Task: estimate the DFT (PBEsol) result for Si2CGe (Cmm2) (under uniaxial strain of +3% in the [001] direction).
Answer: calculated electronic band gap 0.0 eV

Task: estimate the HSE06 hybrid DFT result for TaCuSi (P6_3/mmc).
Answer: calculated electronic band gap 0.0 eV